Q: What does r2SCAN on r2SCAN+rVV10 geometries give for a free-standing (111) film of 8 cation layers cut from monoclinic (P21/c) HfO2 (with 4 H2O taken up on each face per 49 Å² cell) (remark: not checked against measurements; sensitive to the arrangement of H)?
A: The absolute value of the vacuum-level discontinuity across the film is 0.00 eV.

Q: What does transition-state theory on optB88-vdW//r2SCAN+rVV10 give for tetrakis(dimethylamido)hafnium adsorbed on a full inhibitor layer of methanethiol (bound by MeSH → CH3S* + ½ H2; 6.1 per nm²) on bare (111) face of copper (lateral cell area 1.48 nm², under 10 Pa of gas) (remark: not checked against measurements; with estimated vibrations)?
A: The base-10 logarithm of the equilibrium fractional coverage of the intact adsorbate at 250 °C, without reactions is -7.6.

Task: estimate the CCSD(T) with measured sublimation enthalpies result for the reaction RuCp2(g) + 20 H2O(g) → Ru(s) + 10 CO2(g) + 25 H2(g).
Answer: ΔH_rxn(298 K) 7.64 eV

Q: What does LAK on r2SCAN geometries give for a Zn atom (bonded to 4 O; 3.98 Å from the defect) at an O vacancy holding one H (charge -1; as H on metal; the missing O was bonded to 3 In; nearest metals In at 1.6 Å, In at 1.9 Å, In at 2.1 Å, Zn at 3.0 Å and Zn at 3.3 Å) in low-density amorphous InGaZnO4 (4.75 g/cm³) (remark: such values missed their lab check; a learned potential made the glass; it may ionize in a larger cell; metals trap two of the electrons, and in HSE06 such forms are almost never as stable as charge +1)?
A: The ⁶⁷Zn NMR quadrupolar coupling parameter C_Q is 27.2 MHz.

Task: estimate the optB88-vdW//r2SCAN+rVV10 result for Ge2H6 adsorbed on bare Si(100) in the p(2×2) buckled-dimer reconstruction (1.18 nm² supercell) (remark: not checked against measurements).
Answer: adsorption energy of the intact molecule, negative when bound -0.77 eV

Q: What does DD-RSH-CAM give for Cr on Ca's site in CaF2 (Fm-3m) (remark: this charge state isn't settled)?
A: The nearest-neighbor Cr-F distance (charge state 0) is 2.11 Å, the displacement of Cr from the lattice site in charge state 0 is 0.00 Å, the nearest-neighbor Cr-F distance (charge state -1) is 2.49 Å, the displacement of Cr from the lattice site in charge state -1 is 0.00 Å, the nearest-neighbor Cr-F distance (charge state -3) is 2.62 Å and the displacement of Cr from the lattice site in charge state -3 is 0.60 Å.

Q: What does HSE06 give for HfO2:(In,Ta) in the polar Pca2₁ phase, on 12.5% and 12.5% of cation sites respectively (σ = 0, Hf24In4Ta4O64 SQS (one configuration), monodomain, direction 1 = longest axis, direction 3 = +P defined from the fluorite structure) (remark: not checked against measurements)?
A: The stiffness coefficient C11 is 294 GPa, the stiffness coefficient C22 is 398 GPa, the stiffness coefficient C33 is 389 GPa, the stiffness coefficient C23 is 127 GPa, the stiffness coefficient C13 is 75 GPa and the stiffness coefficient C12 is 117 GPa.

Task: estimate the transition-state theory on r2SCAN+rVV10 result for the reaction [C7H5O2]* + Ru(EtCp)2 → EtCp* + [C7H5O2]Ru(EtCp) (Ru(EtCp)2 = bis(ethylcyclopentadienyl)ruthenium) at a full inhibitor layer of benzoic acid (bound by PhCOOH + OH* → C7H5O2* + H2O; 0.7 per nm²) on methylated amorphous SiO2 with 2.8 × 10¹⁴ Si-CH3/cm² and 1.4 × 10¹⁴ OH/cm² (SiOCH model) (lateral cell area 1.45 nm², under 10 Pa of gas) (remark: not checked against measurements; a higher saddle may lie on the way; from a constrained structure, not a true saddle; one patch of a glass that a learned potential made; the slab may have a lower form; with estimated vibrations).
Answer: log10 of the frequency factor for reaction of the adsorbed molecule in s⁻¹ at 250 °C 13.2 and log10 of the forward rate constant from the adsorbed state (s⁻¹) at 250 °C -25.1